First-principles data

LiAsO$_2$ (P3m1)
functional: DFT (LDA)
mean electron mass: 1.00 electron masses

In$_3$Ge (Fm-3m)
functional: RPBE
mean Fermi velocity: 11.25 10⁵ m/s